Computed values

With PET-OMAD-S (machine-learned potential), we obtain for rocksalt gallium mononitride an incompressibility of 247 GPa. Measurements on it find a bulk modulus of 208 GPa (rock salt, high-pressure phase, bulk sample, high-pressure X-ray diffraction).

Calculations on Ta2Ru2NiCo3 (space group C2/m) with PBEsol yield a V/N of 12.6 Å³ per atom.

Calculations on TiMo3S4Se4 (space group Pmm2) with rev-vdW-DF2 (remark: doubtful: the average over energy may be far from the value at the Fermi level itself, and can even change the other way) yield a N(E) within ~0.4 eV of E_F of 0.360 states/eV per atom.

With PBE, we obtain for yttrium vanadium thallium carbide (Y3V3Tl2C2) (space group P-4m2) (remark: doubtful) a magnetic moment of 0.21 μ_B/atom.

Calculations on As2FeGaO6 (space group R3) with PBEsol (remark: doubtful) yield a directional harmonic mean hole mass ⟨1/m_h*⟩⁻¹ of 1.336 mₑ.

With PBEsol, we obtain for yttrium scandium indium nitride (YSc2InN4) (space group Pmmm) (+1% biaxial strain in the (100) plane) a CBM effective mass of 0.27 mₑ.

Calculations on LiNbO3-type zinc metagermanate (space group R3c) with r2SCAN yield a V/N of 9.5 Å³ per atom.

Calculations on magnesium zinc silicide (Mg2ZnSi2) (space group P2/c) with PBEsol (remark: doubtful) yield a N(E) within ~0.2 eV of E_F of 0.205 states/eV per atom.

Calculations on sinoite (disilicon dinitride oxide) (+1% biaxial strain in the (100) plane) with PBE+D3(BJ) yield a calculated band gap of 5.05 eV.

With rev-vdW-DF2, we obtain for Hf2ZrSSe5 (space group P3m1) (+1% biaxial strain in the (0001) plane) a calculated direct band gap of 0.859 eV.

Calculations on Mg3SSeTe (space group Imm2) with PBE (remark: doubtful) yield a directional harmonic mean hole mass ⟨1/m_h*⟩⁻¹ of 0.720 mₑ.

Calculations on Al7As6Sb (space group R3m) with PBEsol yield a V/N of 23.7 Å³ per atom.